Calculated properties

| formula | space group | method | remark | result |
|---|---|---|---|---|
| NaCaYF₆ | P3, no. 143 | WC | - | computed E_g 7.7 eV |
| ordered Lu₂TiMg₀.₅Zn₀.₅N | I4/mmm, no. 139 | HSE06 | - | volume per atom 18 Å^3/atom |
| CaIn₂Zn₃ | P4/mmm, no. 123 | HSE06 | doubtful | density of states within about 0.4 eV of the Fermi energy 0.316 states/eV per atom |
| GeHfO₃ | P2₁/m, no. 11 | HSE06+BSE | - | refractive index at 589 nm including excitonic effects 2.406 |
| Ru₄PdSi₅ | P4/mmm, no. 123 | PBEsol | - | density of states within about 0.2 eV of the Fermi energy 0.207 states/eV per atom; G_VRH 99.05 GPa; polycrystalline Young's modulus (Hill) 262.6 GPa; elastic modulus C11 459.5 GPa; elastic modulus C12 142.2 GPa; elastic modulus C13 175.3 GPa |
| SnW₄S₃Se₇ | P3m1, no. 156 | GFN1-xTB (tight binding) | - | B_0 69 GPa |
| ordered Mg₀.₅Cd₀.₂₅Zn₀.₂₅Se | Cm, no. 8 | MACE-MPA-0 (machine-learned potential) | - | G_VRH 17.71 GPa; polycrystalline Young's modulus (Hill) 47.08 GPa; frequency of the highest optical mode at Γ in the computed cell 265.3 cm^-1; mixing energy relative to Cd₃ZnSe₄ and Mg₃ZnSe₄ in the Cm structure 5.521 meV atom⁻¹; Voigt-Reuss-Hill Poisson ratio ν_VRH 0.329; v_L (polycrystal) 4.091 km/s |
| KYTe₂ | R3m, no. 160 | LDA | - | computed minimum vertical band gap 1.917 eV |